* C3≡Si• dangling bond near the SiO2/4H-SiC(1-100) interface, 0.3 Å into the 4H-SiC from interface 2, total charge 0, reaction: Si• + H2 → Si-H + H: HISS + transition-state theory with a kT/h prefactor (remark: one path at one site in one model; the same calculation in HSE06 missed its lab check) lg(kf/s⁻¹), ZPE-corrected, at 125 °C 5.1, lg(kf/s⁻¹), ZPE-corrected, at 400 °C 8.5
* SiO2/Si(001) (model 3), Si dangling bond (backed by three Si, a model of the Pb1 centre) near the interface, 1.0 Å into the Si from interface 1, total charge 0, reaction: Si• + H2 → Si-H + H: r2SCAN + transition-state theory with a kT/h prefactor (remark: one path at one site in one model; the same calculation in HSE06 missed its lab check) lg(kf/s⁻¹), ZPE-corrected, at 125 °C -1.0, lg(kf/s⁻¹), ZPE-corrected, at 400 °C 4.9
* silicon dangling bond backed by two Si and one O near the interface of SiO2 on Si0.75Ge0.25(001) biaxially strained to Si, 0.7 Å into the Si0.75Ge0.25 from interface 2, total charge +1, reaction: Si-H + H in a bond of the channel → bare Si + H2: HSE06 + transition-state theory with a kT/h prefactor (remark: one path at one site in one model; the H2 is bound to the site; this method missed its lab check) lg(kf/s⁻¹), ZPE-corrected, at 125 °C 0.8, lg(kf/s⁻¹), ZPE-corrected, at 400 °C 6.0, log10 of the ZPE-corrected reverse rate constant in s⁻¹ at 125 °C 5.3, log10 of the ZPE-corrected reverse rate constant in s⁻¹ at 400 °C 8.7